{"formula": "H-covered GaN(0001)", "case": "reaction GeH4(g) + H* → GeH3* + H2(g) (exchange with a surface group; the molecule's H atom bonds to the surface group's H atom, and the rest of the molecule stays on the surface) at a surface Ga atom, H on three top atoms in four, 1.05 nm² cell", "xc": "r²SCAN+rVV10", "Bader charge of the reacting Ga atom at the transition state [e]": 1.64, "Bader charge of the reacting Ge atom at the transition state [e]": 0.62}